MgSnN2 (space group I-42d) was studied in PET-OMat-S (machine-learned potential), where its V/N equals 14.4 Å³/atom.

Within GFN1-xTB (tight binding), GaAlP2 (space group C2/m) (at 2 GPa) is found to have a V/N of 22.3 Å³/atom.

Al₅P₃As₂ (space group Imm2, #44) (P = 1 GPa) was studied in PBEsol, where its V/N equals 21.1 Å³/atom.

RbAuF₆ (space group R3̄m, #166) was studied in HSE06, where its V/N equals 17.7 Å³/atom.